Calculated properties

With ωB97M-V//ωB97X-D3(BJ), we obtain for the gas-phase dissociative ionization e⁻ + Rh(CO)(PMe3) → Rh(PMe3)⁺ + CO + 2 e⁻ (remark: not checked against measurements) a 0 K thermochemical limit for the reaction of 7.73 eV.
With B2GP-PLYP-D3(BJ)//ωB97X-D3(BJ), we obtain for the gas-phase dissociative ionization e⁻ + Ge(O)Me → GeMe⁺ + O + 2 e⁻ (remark: not checked against measurements) a 0 K thermochemical limit for the reaction of 11.59 eV.
With PBE0-D3(BJ)//ωB97X-D3(BJ), we obtain for the gas-phase dissociative electron attachment e⁻ + Hf(NMe2)2(OH) → Hf(NMe2)2 + OH⁻ (remark: not checked against measurements) a 0 K thermochemical limit for the reaction of 3.86 eV.
Calculations on the gas-phase reaction e + PHCl → PCl + H⁺ + 2e with ωB97M-V//ωB97X-D3(BJ) (remark: not checked against measurements) yield a 0 K thermochemical limit for the reaction of 16.53 eV.